DFT results

Compound, Case, Theory, Sb–As nearest-neighbour bond length for charge +2 [angstrom], off-center displacement of Sb (charge state +2) [angstrom], Sb–As nearest-neighbour bond length for charge -1 [angstrom], off-center displacement of Sb (charge state -1) [angstrom]
luzonite-type Ga0.75Al0.25As, "Sb substituting for Al, chemically ordered alloy", DD-RSH-CAM, 2.59, 0.00, 2.64, 0.97